Simulation summary

ordered Al<sub>2.5</sub>Ga<sub>1.5</sub>BAs<sub>5</sub> [R3m, #160] by GGA-PBE (remark: doubtful: the cell and its end members may not have kept one structure) -> mixing energy relative to Ga<sub>4</sub>BAs<sub>5</sub> and Al<sub>4</sub>BAs<sub>5</sub> in the R3m structure 2.421 meV/atom